First-principles data

rVV10 run on HfPt2S3Se3 (space group #156) finished: computed band gap = 0.23 eV
DD-RSH-CAM run on SrBi2HfO6 (space group #146) finished: computed band gap = 4.90 eV
r2SCAN+D3(BJ) run on C16H11ClO (space group #1) finished: computed band gap = 2.38 eV
vdW-DF-cx run on NbPtS2Se2 (space group #6) (remark: doubtful: it includes the strain energy of another functional's geometry) finished: energy of formation = -0.65 eV per atom
LDA run on RuN3O3I (space group #186) (remark: doubtful: it includes the strain energy of another functional's geometry) finished: energy of formation = -0.33 eV per atom
vdW-DF-cx run on PoSbBr (space group #156) (remark: without LO-TO splitting) finished: top optical phonon = 175 cm⁻¹
HSE06 run on MgAg2GeSe4 (space group #5) finished: volume = 26.0 Å³ per atom
r2SCAN run on Ba2AuCuAs2 (space group #187), at 4 GPa finished: change in volume = -6.017 %
r2SCAN run on VCo2Ge (space group #225) finished: elastic constant C12 = 188.7 GPa, elastic constant C44 = 138.3 GPa, largest spin moment on one atom = 1.195 μB, Poisson's ratio (Hill average) = 0.320
GFN1-xTB (tight binding) run on InAl3P3As (space group P3m1) finished: volume = 22.7 Å³ per atom
PET-OMAD-S (machine-learned potential) run on Au4Ga3Bi3 (space group #156) finished: volume = 22.9 Å³ per atom
rVV10 run on C10H6Al2F4N4 (space group #12) finished: volume = 11.7 Å³ per atom
GLLB-SC run on PbZn3SSe3 (space group Pmm2), +1% uniaxial strain along [010] finished: mean electron mass = 0.30 electron masses
PET-OMat-S (machine-learned potential) run on Zr2CoPdSi2 (space group #12) finished: shear modulus (Hill average) = 88.86 GPa, Young's modulus (Hill average) = 225.3 GPa, Poisson's ratio (Hill average) = 0.268, longitudinal speed of sound in a polycrystal = 6.285 km/s, transverse speed of sound in a polycrystal = 3.539 km/s, elastic Debye temperature = 467.6 K
LDA run on Mn4NiGa5 (space group #123), on the lattice of Mn4NiAl5 finished: density of states within about 0.2 eV of the Fermi level = 0.517 states/eV per atom, spin polarisation near the Fermi level = -26.13 %, largest spin moment on one atom = 2.392 μB
HSE06 run on Ta5Mn4Ni (space group #123), +2% biaxial strain in the (001) plane finished: density of states within about 0.2 eV of the Fermi level = 0.371 states/eV per atom, energy relative to the unstrained cell = 15.54 meV/atom, mean in-plane stress, positive in tension = 8.630 GPa